CaNb$_6$Sn$_6$ [P6/mmm, No. 191] was studied in r2SCAN meta-GGA, where its permittivity at 633 nm (ε1) equals 1.8 and its permittivity at 633 nm (ε2) equals 19. EuCoOS [P63mc] was studied in r2SCAN meta-GGA, where its permittivity at 633 nm (ε1) equals 3.2 and its permittivity at 633 nm (ε2) equals 2.7. Within r2SCAN meta-GGA, MgPd$_2$Au$_2$ [C2/m, No. 12] is found to have a permittivity at 633 nm (ε1) of -6.4 and a permittivity at 633 nm (ε2) of 15. TaMo$_3$Se$_2$S$_6$ [Pmm2, No. 25] was studied in r2SCAN+rVV10, where its permittivity at 633 nm (ε1) equals 15 and its permittivity at 633 nm (ε2) equals 3.7. Within r2SCAN meta-GGA, Ca5InAl5 [P-6m2] is found to have a permittivity at 633 nm (ε1) of -3.6 and a permittivity at 633 nm (ε2) of 17. Within r2SCAN meta-GGA, Y$_3$BC$_3$ [P4/mmm, No. 123] is found to have a permittivity at 633 nm (ε1) of 5.8 and a permittivity at 633 nm (ε2) of 7.3. HfPt$_2$Cu [I4/mmm, No. 139] was studied in r2SCAN meta-GGA, where its permittivity at 633 nm (ε1) equals 7.8 and its permittivity at 633 nm (ε2) equals 22. Sc$_{11}$Ru$_4$ [Fm$\bar{3}$m, No. 225] was studied in r2SCAN meta-GGA, where its permittivity at 633 nm (ε1) equals 10 and its permittivity at 633 nm (ε2) equals 20. Within r2SCAN meta-GGA, Zn2InAl [R-3m] is found to have a permittivity at 633 nm (ε1) of -26 and a permittivity at 633 nm (ε2) of 41. Within r2SCAN meta-GGA, Y$_3$Ag [Immm, No. 71] is found to have a permittivity at 633 nm (ε1) of -1.7 and a permittivity at 633 nm (ε2) of 14. ordered Mg$_{0.25}$Zn$_{0.75}$Zr [P4/mmm, No. 123] was studied in r2SCAN meta-GGA, where its permittivity at 633 nm (ε1) equals 5.9 and its permittivity at 633 nm (ε2) equals 27. Within r2SCAN meta-GGA, Ac3Pt4Si2 [C2/m] is found to have a permittivity at 633 nm (ε1) of -6.6 and a permittivity at 633 nm (ε2) of 14.